First-principles data

Q: What does r2SCAN meta-GGA give for the N_C-Vac_C associate in diamond (C) (total magnetic moment 1 μB for q = 0 and 2 μB for q = -1) (remark: may be a broken-symmetry spin state; such values missed their lab check)?
A: The full width at half maximum of the emission band at 0 K for electron capture at charge 0 is 0.20 eV and the luminescence band width at 0 K for capture of a hole by the defect with charge -1 is 0.22 eV.

Task: estimate the HSE06 hybrid DFT result for Re_Mg in rock-salt MgO (total magnetic moment 3 μB for q = +2 and 2 μB for q = +1) (remark: such values missed their lab check).
Answer: full width at half maximum of the emission band at 0 K for electron capture at charge +2 0.71 eV and luminescence band width at 0 K for capture of a hole by the defect with charge +1 0.73 eV

Task: estimate the r2SCAN meta-GGA result for Pd_Al in wurtzite AlN (space group P63mc) (total magnetic moment 2 μB for q = -1 and 1 μB for q = -2) (remark: such values missed their lab check).
Answer: full width at half maximum of the emission band at 0 K for electron capture at charge -1 0.43 eV and luminescence band width at 0 K for capture of a hole by the defect with charge -2 0.45 eV

Task: estimate the r2SCAN meta-GGA result for the Vac_Zn-H_i associate in wurtzite ZnO (total magnetic moment 1 μB for q = 0 and 0 μB for q = -1) (remark: depends on the cell's size; such values missed their lab check).
Answer: full width at half maximum of the emission band at 0 K for electron capture at charge 0 0.30 eV

Q: What does r2SCAN meta-GGA give for K_Ga in beta-Ga2O3 (space group C2/m) (6-fold O-coordinated Ga site, mean distance 2.00 Å, total magnetic moment 1 μB for q = -1 and 0 μB for q = -2) (remark: one charge is never the lowest (negative U); such values missed their lab check)?
A: The full width at half maximum of the emission band at 0 K for electron capture at charge -1 is 0.57 eV.

Task: estimate the r2SCAN meta-GGA result for Vac_Si in ZrSiO4 (space group I41/amd) (total magnetization (μB): 0 for q = -2, 1 for q = -3, metastable minimum for q = -3) (remark: one charge is never the lowest (negative U); such values missed their lab check).
Answer: luminescence band width at 0 K for capture of a hole by the defect with charge -3 0.53 eV

Q: What does HSE06 hybrid DFT give for the Au_Si-B_Si associate in diamond cubic Si (space group Fd-3m) (total magnetic moment 2 μB for q = 0 and 3 μB for q = -1) (remark: the spin is unsure; the pair isn't bound at some charges; such values missed their lab check)?
A: The full width at half maximum of the emission band at 0 K for electron capture at charge 0 is 0.10 eV and the luminescence band width at 0 K for capture of a hole by the defect with charge -1 is 0.10 eV.

Q: What does HSE06 hybrid DFT give for interstitial N in zinc-blende GaAs (space group F-43m) (net spin 0 μB at charge +1 and 1 μB at charge 0, in a metastable form at charge +1) (remark: such values missed their lab check)?
A: The full width at half maximum of the emission band at 0 K for electron capture at charge +1 is 0.12 eV.

Q: What does DD-r2SCAN give for the As_Si-Cl_C associate in 4H-SiC (on the hexagonal C and hexagonal Si sites, net moment 0 μB at charge 0 and 1 μB at charge -1) (remark: a lower electronic state was found; depends on the cell's size; such values missed their lab check)?
A: The luminescence band width at 0 K for capture of a hole by the defect with charge -1 is 0.43 eV.

Task: estimate the r2SCAN meta-GGA result for the Ca_Ga-P_N associate in wurtzite GaN (space group P63mc) (total magnetization (μB): 0 for q = +3, 1 for q = +2, metastable minimum for q = +3) (remark: it has rearranged away from the named sites; one charge is never the lowest (negative U); the same atoms are lower as another defect; one charge would lose its carrier to a band; such values missed their lab check).
Answer: full width at half maximum of the emission band at 0 K for electron capture at charge +3 0.35 eV

Q: What does HSE06 hybrid DFT give for Vac_Sc in C-type Sc2O3 (6-fold O-coordinated Sc site, mean distance 2.12 Å, total magnetic moment 1 μB for q = -2 and 0 μB for q = -3) (remark: one charge is never the lowest (negative U); such values missed their lab check)?
A: The full width at half maximum of the emission band at 0 K for electron capture at charge -2 is 0.65 eV.

Q: What does DD-r2SCAN give for the Y_Zr-Vac_O associate in HfZrO4 (space group Pc) (O site, CN = 1 Hf + 2 Zr, ⟨d⟩ = 2.11 Å, M = 0 μB (q = +1) and 1 μB (q = 0)) (remark: such values missed their lab check)?
A: The full width at half maximum of the emission band at 0 K for electron capture at charge +1 is 0.52 eV.